Calculated properties

| crystal | symmetry | method | ΔEf [eV/atom] |
|---|---|---|---|
| Au₂CdGeTe₄ | #82 | GAM | -0.12 |